Calculated properties

r2SCAN+rVV10 shifted to the HSE06 gap predicts that C8H12N6NiO6 (space group P21/c) has an onset of direct absorption at 1 per μm of 5.41 eV, a calculated onset above band gap of 0.19 eV, an onset of direct absorption at 10 per μm of 6.51 eV, a direct absorption at 589 nm of 0.00 per μm and an efficiency of an ideal solar cell 0.5 μm thick by direct absorption of 0.0 %. r2SCAN+U predicts that BaMnWO6 (space group P312) has a sizes of spin moments (with spin-orbit coupling, Mn) of 2.64 μB and a net spin moment (with spin-orbit coupling) of 3.00 μB per formula unit. r²SCAN predicts that LiSrNb2O6F (space group I-4m2) has a mean Bader charge (Li) of 0.92 e, a mean Bader charge (Sr) of 1.68 e, a mean Bader charge (Nb) of 2.83 e, a mean Bader charge (O) of -1.23 e and a mean Bader charge (F) of -0.86 e. HSE06 predicts that KAcCoO4 (space group P21/m) has a calculated least direct gap of 3.17 eV and a calculated band gap with spin-orbit coupling of 3.16 eV. r²SCAN predicts that Ni15GaAl4 (space group P4/mmm) has a field gradient Vzz (Ga) of 0.28 ×10²¹ V/m², a field gradient's asymmetry (Ga) of 0.00, a quadrupole coupling size (Ga) of 1.17 MHz and a highest NQR line (Ga) of 0.585 MHz. r2SCAN+U gives CaBi2NiO6 (space group P21/c) an energy of formation of -1.56 eV/atom. r2SCAN+rVV10 gives Ba2MgThSe5 (space group Cmc21) a mean Bader charge (Ba) of 1.45 e, a mean Bader charge (Mg) of 1.65 e, a mean Bader charge (Th) of 2.23 e and a mean Bader charge (Se) of -1.36 e. r²SCAN predicts that Y5Sc2 (space group C2/c) has a magnetisation of 0.25 T and a spin polarisation at Fermi level of -3 %.